LaGaSb2 (P6/mmm, #191) was studied in r2SCAN+rVV10, where its La 5d contribution to N(EF) in states per eV per La atom equals 0.088, its La 4f contribution to N(EF) in states per eV per La atom equals 0.050, its Ga 4s contribution to N(EF) in states per eV per Ga atom equals 0.044, its Ga 4p contribution to N(EF) in states per eV per Ga atom equals 0.17, its Sb 5s contribution to N(EF) in states per eV per Sb atom equals 0.021 and its Sb 5p contribution to N(EF) in states per eV per Sb atom equals 0.27.